DFT results

We ran DFT-PBEsol on polar orthorhombic (Pca21) ZrO2 with Y on 3.12% of the cation sites and V on 3.12% of the cation sites (at zero stress, single quasirandom Zr30YVO64 supercell without domain walls, tensor axes: 1 long axis, 3 along P (P = 0 in fluorite)) (remark: not checked against measurements) and found that its second-order elastic constant C44 is 75 GPa, its second-order elastic constant C55 is 72 GPa and its second-order elastic constant C66 is 106 GPa. We ran r2SCAN+rVV10 on beryllium-doped ZrO2 in the polar Pca2_1 phase, Be on 6.25% of cation sites with compensating V_O on 3.12% of O sites (at zero stress, single quasirandom Zr30Be2O62 supercell without domain walls, tensor axes: 1 long axis, 3 along P (P = 0 in fluorite)) (remark: not checked against measurements) and found that its second-order elastic constant C44 is 72 GPa, its second-order elastic constant C55 is 72 GPa and its second-order elastic constant C66 is 103 GPa. When Pca21-phase ZrO2 doped with 3.12% Gd and 3.12% Ga (cation-site basis) and containing 1.56% compensating O vacancies (O-site basis) (at zero stress, single quasirandom Zr30GdGaO63 supercell without domain walls, tensor axes: 1 long axis, 3 along P (P = 0 in fluorite)) is calculated with DFT-PBEsol (remark: not checked against measurements), the second-order elastic constant C44 is 70 GPa, the second-order elastic constant C55 is 68 GPa and the second-order elastic constant C66 is 104 GPa. We ran r2SCAN+rVV10 on polar o-ZrO2 co-doped with cation-site Gd (3.12%) and anion-site F (1.56%) (at zero stress, single quasirandom Zr31GdO63F supercell without domain walls, tensor axes: 1 long axis, 3 along P (P = 0 in fluorite)) (remark: not checked against measurements) and found that its second-order elastic constant C44 is 86 GPa, its second-order elastic constant C55 is 87 GPa and its second-order elastic constant C66 is 122 GPa. When indium-doped ZrO2 in the polar Pca2_1 phase, In on 12.5% of cation sites with compensating V_O on 3.12% of O sites (at zero stress, single quasirandom Zr28In4O62 supercell without domain walls, tensor axes: 1 long axis, 3 along P (P = 0 in fluorite)) is calculated with hybrid DFT (HSE06) (remark: not checked against measurements), the second-order elastic constant C44 is 76 GPa, the second-order elastic constant C55 is 52 GPa and the second-order elastic constant C66 is 91 GPa. We ran DFT (r2SCAN) on Ti-doped polar orthorhombic HfO2 (Pca2₁) with Ti on 6.25% of cation sites (one Hf30Ti2O64 quasi-random supercell as a single-domain (111) film, equibiaxial strain of +2%, Voigt axes set with 1 on the long axis and 3 on the polarization vector counted from the fluorite structure) (remark: not checked against measurements) and found that its second-order elastic constant C44 is 86 GPa, its second-order elastic constant C55 is 47 GPa and its second-order elastic constant C66 is 105 GPa. When HfO2, polar orthorhombic Pca21 structure, O sublattice 1.56% vacant with no charge compensation (monodomain (001) epilayer, biaxial strain ε∥ = 0%, Hf32O63 cell, longest lattice axis as 1, direction of P from the fluorite parent as 3) is calculated with DFT (r2SCAN) (remark: not checked against measurements), the second-order elastic constant C44 is 97 GPa, the second-order elastic constant C55 is 94 GPa and the second-order elastic constant C66 is 137 GPa. When erbium-doped HfO2 in the polar Pca2_1 phase, Er on 6.25% of cation sites with compensating V_O on 1.56% of O sites (one Hf30Er2O63 quasi-random supercell as a single-domain (111) film, equibiaxial strain of 0%, Voigt axes set with 1 on the long axis and 3 on the polarization vector counted from the fluorite structure) is calculated with DFT (r2SCAN) (remark: not checked against measurements), the second-order elastic constant C44 is 90 GPa, the second-order elastic constant C55 is 81 GPa and the second-order elastic constant C66 is 121 GPa. We ran DFT-PBEsol on vacancy-compensated, anion-doped Pca2₁ Hf0.5Zr0.5O2 with N on 6.25% of anion sites and 3.12% of O sites empty (at zero stress, single quasirandom Hf16Zr16O58N4 supercell without domain walls, tensor axes: 1 long axis, 3 along P (P = 0 in fluorite)) (remark: not checked against measurements) and found that its second-order elastic constant C44 is 72 GPa, its second-order elastic constant C55 is 74 GPa and its second-order elastic constant C66 is 100 GPa. When polar orthorhombic (Pca21) HfO2 with Fe on 18.8% of the cation sites and compensating vacancies on 4.69% of the O sites (stress-free, one quasi-random Hf26Fe6O61 cell, single domain, axis 1 the long one and 3 along the polarization as counted from fluorite) is calculated with hybrid DFT (HSE06) (remark: not checked against measurements), the second-order elastic constant C44 is 68 GPa, the second-order elastic constant C55 is 46 GPa and the second-order elastic constant C66 is 91 GPa. When polar orthorhombic (Pca21) Hf0.5Zr0.5O2 with Co on 3.12% of the cation sites and compensating vacancies on 1.56% of the O sites (stress-free, one quasi-random Zr16Hf15CoO63 cell, single domain, axis 1 the long one and 3 along the polarization as counted from fluorite) is calculated with DFT (r2SCAN) (remark: not checked against measurements), the second-order elastic constant C44 is 84 GPa, the second-order elastic constant C55 is 79 GPa and the second-order elastic constant C66 is 117 GPa. When magnesium-doped HfO2 in the polar Pca2_1 phase, Mg on 3.12% of cation sites with compensating V_O on 1.56% of O sites (one Hf31MgO63 quasi-random supercell as a single-domain (111) film, equibiaxial strain of 0%, Voigt axes set with 1 on the long axis and 3 on the polarization vector counted from the fluorite structure) is calculated with DFT (r2SCAN) (remark: not checked against measurements), the second-order elastic constant C44 is 90 GPa, the second-order elastic constant C55 is 83 GPa and the second-order elastic constant C66 is 124 GPa. We ran hybrid DFT (HSE06) on ytterbium-doped Hf0.5Zr0.5O2 in the polar Pca2_1 phase, Yb on 12.5% of cation sites with compensating V_O on 3.12% of O sites (at zero stress, single quasirandom Hf14Zr14Yb4O62 supercell without domain walls, tensor axes: 1 long axis, 3 along P (P = 0 in fluorite)) (remark: not checked against measurements) and found that its second-order elastic constant C44 is 75 GPa, its second-order elastic constant C55 is 58 GPa and its second-order elastic constant C66 is 97 GPa. We ran hybrid DFT (HSE06) on Pca21-phase Hf0.5Zr0.5O2 doped with 3.12% Al and 3.12% Sc (cation-site basis) and containing 1.56% compensating O vacancies (O-site basis) (at zero stress, single quasirandom Hf15Zr15AlScO63 supercell without domain walls, tensor axes: 1 long axis, 3 along P (P = 0 in fluorite)) (remark: not checked against measurements) and found that its second-order elastic constant C44 is 85 GPa, its second-order elastic constant C55 is 68 GPa and its second-order elastic constant C66 is 112 GPa. When gadolinium-doped ZrO2 in the polar Pca2_1 phase, Gd on 6.25% of cation sites with compensating V_O on 1.56% of O sites (one Zr30Gd2O63 quasi-random supercell as a single-domain (001) film, equibiaxial strain of 0%, Voigt axes set with 1 on the long axis and 3 on the polarization vector counted from the fluorite structure) is calculated with DFT (r2SCAN) (remark: not checked against measurements), the second-order elastic constant C44 is 74 GPa, the second-order elastic constant C55 is 72 GPa and the second-order elastic constant C66 is 106 GPa. We ran hybrid DFT (HSE06) on polar orthorhombic (Pca21) HfO2 with Al on 3.12% of the cation sites and Nb on 3.12% of the cation sites (at zero stress, single quasirandom Hf30AlNbO64 supercell without domain walls, tensor axes: 1 long axis, 3 along P (P = 0 in fluorite)) (remark: not checked against measurements) and found that its second-order elastic constant C44 is 94 GPa, its second-order elastic constant C55 is 83 GPa and its second-order elastic constant C66 is 126 GPa.